First-principles data

crystal	space group	system	method	remark	result	expt.
Sr2MgGeN	P21/m	-	vdW-DF2	-	average volume per atom 26 A^3/atom	-
Sc2TeSe	P4/mmm	-	PBEsol	-	average volume per atom 22 A^3/atom	-
NaKMg2BiSb	Aem2	-	PET-MAD-S 1.6 (machine-learned potential)	-	wavenumber of the lowest-lying optical phonon at the Brillouin zone centre (negative if imaginary) 47.02 1/cm	-
Sr2Co2In	Immm	alternating spin-up and spin-down (001) planes	r²SCAN+rVV10	-	calculated bandgap 0.0 eV	-
AuTl	Pnma	-	r²SCAN+SOC	-	average DOS within approximately ±0.2 eV of the Fermi level 0.315 states/eV per atom	-
fcc Rn	-	starting from the R-3m structure	PET-MAD-S 1.6+D3(BJ) (machine-learned potential)	-	Poisson's ratio (Voigt–Reuss–Hill average) 0.378	-
Mo4Ir2PtAg	Pmm2	-	r2SCAN	-	average volume per atom 15 A^3/atom	-
C14H10N4Se4	P-1	-	rVV10	-	average DOS within approximately ±0.4 eV of the Fermi level 0.134 states/eV per atom	-
C18H16N2O4	P-1	1.5 GPa	rVV10	doubtful	m_e* 2.62 m0	-
FePd8	I4/mmm	ferromagnetic order	r2SCAN	-	average DOS within approximately ±0.4 eV of the Fermi level 0.857 states/eV per atom; spin polarization near E_F -34.45 %; maximum local spin moment 3.544 μB	-
Al4CO4	Cmc21	+2.25% shear deformation between [010] and [100]	r2SCAN	doubtful	m_h* (harmonic average over directions) 6.209 m0	-
Ar	Fm-3m	4 GPa	HSE06+D3	-	bulk elastic modulus 23 GPa	Ar (fcc, Fm-3m) at ambient pressure: bulk modulus = 2.7 GPa
ScNi3Ga2	P63/mmc	-	PBEsol	without LO-TO splitting	ω_max(Γ) 258 1/cm	-
SrRhAg2F8	I-4m2	4 GPa	r2SCAN	-	calculated bandgap 0.0 eV	-
CrNi3Te4	R3m	120° spiral spin structure	AM05	-	magnetic moment per atom 0.0 Bohr magnetons per atom	-
Mg2Sc6O	Fm-3m	-	BEEF-vdW	-	calculated bandgap 0.0 eV	-